{"compound": "N adatom on a bare MgO(100) slab", "system": "coverage 0.71 per nm²", "method": "r2SCAN+rVV10", "shortest adsorbate–surface N–Mg distance [Å]": 2.11, "shortest adsorbate–surface N–O distance [Å]": 1.47}